Simulation summary

Al/P co-doped tetragonal Hf0.5Zr0.5O2 (P42/nmc) with 9.38% Al and 9.38% P on the cation sites, zero stress, one Hf13Zr13Al3P3O64 special quasirandom structure (SQS)
functional: DFT-LDA
remark: the same calculation in r2SCAN+rVV10 missed its lab check; the tetragonal cell is distorted, and is tetragonal only on average
total energy difference with respect to the monoclinic polymorph: -85.1 meV per formula unit

Hf0.5Zr0.5O2, tetragonal, S.G. P42/nmc, 37.5% of cation sites occupied by Ti, zero stress, one Ti12Hf10Zr10O64 special quasirandom structure (SQS)
functional: r2SCAN meta-GGA
remark: the same calculation in r2SCAN+rVV10 missed its lab check; the tetragonal cell is distorted, and is tetragonal only on average
total energy difference with respect to the monoclinic polymorph: 48.4 meV per formula unit

Si-doped antipolar orthorhombic HfO2 (Pbca, 12.5% cation substitution, dopants filling neighboring cation planes one after another, planes normal to the polar-phase b axis), supercell of Hf28Si4O64, σ_ij = 0 for all components
functional: DFT (PBEsol)
remark: not checked against measurements; the monoclinic phase is strongly distorted
total energy difference with respect to the monoclinic polymorph: 129.2 meV per formula unit

Ge:Hf0.5Zr0.5O2 in the antipolar Pbca phase, 25 cation% Ge, zero stress, one Hf12Zr12Ge8O64 special quasirandom structure (SQS)
functional: DFT-LDA
remark: not checked against measurements; the monoclinic phase is strongly distorted
total energy difference with respect to the monoclinic polymorph: 121.3 meV per formula unit